First-principles data

Compound; Symmetry; System; Functional; Remark; Result
hexagonal HfAgSn; P6_3mc; -; BLYP; -; density of electronic states g(E) within roughly 0.2 eV on either side of the Fermi level 0.346 states/eV per atom
ZrMo3CN; Imm2; -; rev-vdW-DF2; -; density of electronic states g(E) within roughly 0.2 eV on either side of the Fermi level 0.515 states/eV per atom
tetragonal AgGaO2; I-42d; uniaxial strain ∥ [110]: -1.2%; vdW-DF-cx; -; density of electronic states g(E) within roughly 0.2 eV on either side of the Fermi level 0.217 states/eV per atom
monoclinic TaNbWAg3; Pm; -; SG4; -; density of electronic states g(E) within roughly 0.2 eV on either side of the Fermi level 0.810 states/eV per atom
cubic Ni6Zn2N; Fm-3m; -; r2SCAN+rVV10; -; density of electronic states g(E) within roughly 0.2 eV on either side of the Fermi level 0.638 states/eV per atom
MgLaCu2Zn2; P-3m1; -; GGA-PBEsol; -; density of electronic states g(E) within roughly 0.2 eV on either side of the Fermi level 0.698 states/eV per atom
cubic V2MoCr; F-43m; biaxially strained by +3% in the (001) plane; GGA-PBEsol; -; "density of electronic states g(E) within roughly 0.2 eV on either side of the Fermi level 0.899 states/eV per atom; Fermi-surface average of vF 4.744 10⁵ m/s; strain energy 29.17 meV/atom; average in-plane stress (tensile positive) 11.59 GPa"
trigonal MnSeF; P3m1; -; LDA (VWN); -; "density of electronic states g(E) within roughly 0.2 eV on either side of the Fermi level 0.373 states/eV per atom; Fermi-surface average of vF 2.906 10⁵ m/s; electron spin polarization in an energy window around EF 91.38 %; highest spin moment of any atom 3.736 μ_B"
hexagonal PdIn; P6_3/mmc; -; WC; -; density of electronic states g(E) within roughly 0.2 eV on either side of the Fermi level 0.368 states/eV per atom
hexagonal RhNiP; P-62m; -; AM05; -; density of electronic states g(E) within roughly 0.2 eV on either side of the Fermi level 0.478 states/eV per atom
orthorhombic HfTiGe4; Amm2; biaxially strained by -2.4% in the (001) plane; HSE06 hybrid DFT; -; "density of electronic states g(E) within roughly 0.2 eV on either side of the Fermi level 0.257 states/eV per atom; strain energy 17.15 meV/atom; average in-plane stress (tensile positive) -7.112 GPa"
rhombohedral PtCuAl4; R-3m; -; optB86b-vdW; -; density of electronic states g(E) within roughly 0.2 eV on either side of the Fermi level 0.348 states/eV per atom
tetragonal CaGe2Ir2; I4/mmm; -; GGA-PBEsol; -; "density of electronic states g(E) within roughly 0.2 eV on either side of the Fermi level 0.647 states/eV per atom; unscreened plasma energy averaged over polarisation directions 5.544 eV; Drude ħω_p (ab-plane component) 5.675 eV; unscreened plasma frequency along c 5.272 eV; ρ0λ averaged over transport directions 9.940 10⁻¹⁶ Ω m²; resistivity–mean free path product in the basal plane 9.531 10⁻¹⁶ Ω m²"
cubic NbTa2; Fd-3m; in the ZrTa2 lattice; DFT-LDA; -; density of electronic states g(E) within roughly 0.2 eV on either side of the Fermi level 1.292 states/eV per atom
trigonal Pt2Cd; P-3m1; in the Pt2Ag lattice; GGA-PBEsol; -; "density of electronic states g(E) within roughly 0.2 eV on either side of the Fermi level 0.498 states/eV per atom; Fermi-surface average of vF 6.833 10⁵ m/s; unscreened plasma energy averaged over polarisation directions 6.702 eV; Drude ħω_p (ab-plane component) 7.519 eV; unscreened plasma frequency along c 4.656 eV; ρ0λ averaged over transport directions 8.350 10⁻¹⁶ Ω m²"
NbIrNiZn; I-4m2; -; HSE06 hybrid DFT; -; density of electronic states g(E) within roughly 0.2 eV on either side of the Fermi level 0.104 states/eV per atom
rhombohedral TaTi5C3; R3; -; MS0; -; density of electronic states g(E) within roughly 0.2 eV on either side of the Fermi level 0.875 states/eV per atom
rhombohedral BaZrN2; R-3m; -; r2SCAN+rVV10; -; density of electronic states g(E) within roughly 0.2 eV on either side of the Fermi level 0.085 states/eV per atom
Zr2CuAs4; P-4m2; -0.75% biaxial strain in the (001) plane; r2SCAN meta-GGA; -; "density of electronic states g(E) within roughly 0.2 eV on either side of the Fermi level 0.207 states/eV per atom; strain energy 1.316 meV/atom; average in-plane stress (tensile positive) -1.371 GPa"
MoSi2-type Ti2Pd; -; biaxially strained by -3% in the (100) plane; r2SCAN meta-GGA; -; "density of electronic states g(E) within roughly 0.2 eV on either side of the Fermi level 0.633 states/eV per atom; Fermi-surface average of vF 4.133 10⁵ m/s; strain energy 21.77 meV/atom; average in-plane stress (tensile positive) -7.332 GPa"
orthorhombic VCr3B2; Fmm2; uniaxial strain ∥ [001]: -0.8%; r2SCAN meta-GGA; -; "density of electronic states g(E) within roughly 0.2 eV on either side of the Fermi level 0.743 states/eV per atom; strain energy 0.827 meV/atom; σ (uniaxial, tension positive) -3.485 GPa"
Co2Ge2STe3; R3m; on the lattice of Sn2Ge2STe3; GGA-PBEsol; -; "density of electronic states g(E) within roughly 0.2 eV on either side of the Fermi level 0.632 states/eV per atom; electron spin polarization in an energy window around EF 14.73 %; highest spin moment of any atom 0.643 μ_B"
tetragonal SrRu2GeAs; I4mm; biaxially strained by +1% in the (001) plane; HSE06 hybrid DFT; -; "density of electronic states g(E) within roughly 0.2 eV on either side of the Fermi level 0.362 states/eV per atom; strain energy 2.924 meV/atom; average in-plane stress (tensile positive) 2.537 GPa"
MgTiPt6; P4/mmm; -; GGA-PBEsol; -; "density of electronic states g(E) within roughly 0.2 eV on either side of the Fermi level 0.628 states/eV per atom; Voigt–Reuss–Hill shear modulus 111.9 GPa; Young's modulus (Voigt–Reuss–Hill average) 290.2 GPa; elastic constant C11 350.5 GPa; elastic constant C12 181.1 GPa; elastic constant C13 183.9 GPa"
hexagonal RuZn2Ge; P6_3/mmc; -; GGA-PBEsol; -; "density of electronic states g(E) within roughly 0.2 eV on either side of the Fermi level 0.501 states/eV per atom; Voigt–Reuss–Hill shear modulus 49.43 GPa; Young's modulus (Voigt–Reuss–Hill average) 132.6 GPa; elastic constant C11 237.7 GPa; elastic constant C12 161.0 GPa; elastic constant C13 74.80 GPa"
tetragonal Sc3Pd2Ni; P4/mmm; [110] axis strained by -3%, remaining dimensions unchanged; optB88-vdW; -; "density of electronic states g(E) within roughly 0.2 eV on either side of the Fermi level 0.638 states/eV per atom; σ (uniaxial, tension positive) -5.601 GPa"
TiWGeSi3; P4mm; -; HSE06 hybrid DFT; -; density of electronic states g(E) within roughly 0.2 eV on either side of the Fermi level 0.255 states/eV per atom
cubic TiRu6Rh; Fm-3m; -; PBEsol+SOC; -; density of electronic states g(E) within roughly 0.2 eV on either side of the Fermi level 1.001 states/eV per atom
rhombohedral GaAl4As3N2; R3m; -; optPBE-vdW; -; density of electronic states g(E) within roughly 0.2 eV on either side of the Fermi level 0.093 states/eV per atom
trigonal Pt3SSe2Te3; P3m1; uniaxial strain ∥ [1-100]: +1%; rVV10; -; "density of electronic states g(E) within roughly 0.2 eV on either side of the Fermi level 0.355 states/eV per atom; strain energy 0.720 meV/atom; σ (uniaxial, tension positive) 0.984 GPa"
trigonal PdTe2; P-3m1; -; HSE06+D3(BJ); -; "density of electronic states g(E) within roughly 0.2 eV on either side of the Fermi level 0.406 states/eV per atom; Fermi-surface average of vF 7.538 10⁵ m/s"
tetragonal Zr2AgAl; P4/mmm; uniaxial strain ∥ [110]: +1%; DFT-LDA; doubtful: the average over energy may be far from the value at the Fermi level itself, and can even change the other way; density of electronic states g(E) within roughly 0.2 eV on either side of the Fermi level 0.836 states/eV per atom